Calculated properties

Si at the Σ19 (116)[1-10] symmetric tilt grain boundary in bcc W, one solute atom per 0.62 nm² by RPBE (remark: only its sign in r2SCAN was checked against measurements) -> Rice-Wang strengthening energy per solute atom (positive = strengthening, negative = embrittling), solute left at its as-cleaved site -0.43 eV
Cu substituting for Ni at the coincidence interface of Si-terminated NiSi2(111) with Ti-terminated TiN(111), one solute atom per 0.88 nm², matched at 7:12 surface cells, rotated by 10.9°, TiN strained by -2.8% and -2.8% by PBEsol (remark: the same calculation in r2SCAN missed its lab check; an idealized interface, with no sites tried inside the TiN; the conductor would break within itself first) -> Rice-Wang ΔW_sep per solute, solute retained on the cleaved TiN surface (< 0 embrittling) 1.37 eV
P_Al substitutional defect at the coincidence-site interface of IrAl(110) and Ta-terminated WC-structured TaN(0001), 1.14 nm² of interface per solute atom, surface cell ratio 9:16, relative rotation 5.9°, residual TaN strain -0.4% / -4.2% by PBEsol (remark: the same calculation in r2SCAN missed its lab check; an idealized interface, with no sites tried inside the TaN; the conductor would break within itself first) -> Rice-Wang ΔW_sep per solute, solute retained on the cleaved IrAl surface (< 0 embrittling) -0.56 eV
Zr_Hf at the (101) twin boundary in monoclinic HfO2, charge 0, GB area of 0.82 nm² per solute atom by PBEsol (remark: not checked against measurements) -> Rice-Wang strengthening energy per solute atom (positive = strengthening, negative = embrittling), solute in its most stable site on either fracture surface -0.05 eV
Ti substituted for Si in the [1-10]-tilt Σ9 (221) symmetric grain boundary of fluorite CoSi2, 1 solute atom per 1.27 nm² by r2SCAN (remark: not checked against measurements) -> Rice-Wang strengthening energy per solute atom (positive = strengthening, negative = embrittling), solute in its most stable site on either fracture surface 0.94 eV, Δ(2γ_int), solute at its most stable site on either fracture surface 0.12 J/m², FS segregation energy of the solute from a substitutional site in bulk CoSi2, minimum-energy site on either fracture surface (negative = bound) -0.33 eV
interfacial Ru in a coherent heterostructure of Cu(111) and two h-BN layers, 0.66 nm² of interface per solute atom, surface cell ratio 1:1, relative rotation 0°, residual BN strain 0.7% / 0.7% by RPBE+D4 (remark: the same calculation in r2SCAN missed its lab check; an idealized interface, with no sites tried inside the BN; includes a transfer of charge that parted faces wouldn't have) -> Rice-Wang ΔW_sep per solute, solute retained on the cleaved BN surface (< 0 embrittling) 4.22 eV
interstitial O in the coincidence interface between N-terminated WC-type TaN(0001) and Si-terminated CoSi2(111), 0.86 nm² of interface per solute atom, surface cell ratio 7:12, relative rotation 10.9°, residual TaN strain -2.2% / -2.2% by RPBE (remark: the same calculation in r2SCAN missed its lab check; an idealized interface, with no sites tried inside the TaN; a lower structure may exist; the clean interface may be only metastable; the fracture surfaces are metastable; a lower, rearranged form isn't counted; the conductor would break within itself first) -> Rice-Wang ΔW_sep per solute, solute retained on the cleaved CoSi2 surface (< 0 embrittling) -0.11 eV
Ru substituted at Sc sites of the Al3Sc(111)/graphene bilayer coincidence interface, solute density one per 0.87 nm², 3:16 coincidence cell, 30° rotation, graphene strained by 1.8% and 1.8% by rev-vdW-DF2 (remark: the same calculation in r2SCAN missed its lab check; an idealized interface, with no sites tried inside the graphene) -> Rice-Wang ΔW_sep per solute, solute retained on the cleaved Al3Sc surface (< 0 embrittling) -0.03 eV